r2SCAN predicts that triclinic CuSeO$_3$ [#2] has a density of 4.67 g/cm³, an energy above competing phases of -5 meV/atom and a cohesive energy of 3.78 eV/atom.

r2SCAN gives orthorhombic LuCoGe [#62] a density of 10.18 g/cm³, an energy above competing phases of -9 meV/atom, a cohesive energy of 4.95 eV/atom and a states at Fermi level of 0.36 per eV per atom.